Simulation summary

Crystal & Case & Method & Remark & net Ir GPC at 400 °C [atoms/nm²] \\
\hline
thermal Ir ALD (precursor: Ir(C$_{2}$H$_{4}$)$_{2}$(acac), reactant: B$_{2}$H$_{6}$, substrate: Ir(111)) & doses: 10 Pa for 2 s then 100 Pa for 10 s, with 5 s purges, acac: acetylacetonate & a mean-field microkinetic model on r2SCAN+rVV10//rev-vdW-DF2 (worse than guessing on published processes) & this model missed its lab check; the model has no sink for the precursor's carbon, so any that stays limits growth; saturation is unsure, as dense layers rebuild the surface; unlimited, CVD-like growth from an endless supply of gas, with solid B favoured & 0.48 \\